Computed values

monoclinic TiSeS<sub>4</sub> (P2/m, monoclinic) by DFT-LDA → strong-absorption onset (α = 10 μm⁻¹) 0.945 eV, reflectivity R(λ = 589 nm) 37.06 %, index of refraction n for 589 nm light 3.258, extinction coefficient at 589 nm 1.605, index of refraction n for 193 nm light 0.774, extinction coefficient at 193 nm 1.782